Simulation summary

HSE06 hybrid DFT run on nitrogen dangling bond with three Al neighbours plus an added F atom, near the interface of an Al₂O₃ on Al₀.₂₅Ga₀.₇₅N(0001) stack, 1.3 Å into the Al₀.₂₅Ga₀.₇₅N from its (000-1) nitrogen-face interface with Al₂O₃ (interface 2) (remark: one site in one model; shallow levels aren't counted; a lower structure may be missing; the passivant doesn't stay bonded at the defect; the defect moves or rebonds away from this site) finished: preferred charge state in the p-type limit (Fermi level at the Al₀.₂₅Ga₀.₇₅N VBM) = 0.00 e, thermodynamically stable charge state at EF = E_CBM in Al₀.₂₅Ga₀.₇₅N = -2 e